Calculations on LiC (space group No. 71) with DFT-r2SCAN yield a computed smallest direct gap of 3.960 eV.
Calculations on In4AlP4As (space group Imm2) with SevenNet-l3i5 (machine-learned potential) yield a lowest optical phonon at the zone centre (negative if imaginary) of 54.86 cm⁻¹.
With DFT-HSE06, we obtain for Ag3HfF7 (space group No. 8) a computed smallest direct gap of 3.967 eV.
With DFT-PBEsol, we obtain for Mg6TlGaN (space group No. 216) a volume of 18 Å³/atom.